[DFT-PBEsol] 4H-SiC, Mn on C's site, 4H polytype, quasi-cubic (k) C site, charge +2, 3 unpaired electrons, Mn relaxed off the site, like an interstitial beside a vacancy (remark: from a small supercell, whose images affect the defect strongly): distance r(Mn–Si) to the 4th–6th closest Si (counting the neighbours of Mn and those of its starting position) = 2.48 Å, radial force constant for the 4th to 6th shortest Mn–Si contacts (counting Si atoms neighbouring Mn or its unrelaxed site) = 4.2 eV/Å², distance r(Mn–Si) to the 7th nearest Si (counting atoms neighbouring Mn or its site before relaxation) = 3.46 Å, k_stretch(Mn–Si) for the 7th closest Si to Mn among those adjacent to it or to its initial site = -1.1 eV/Å²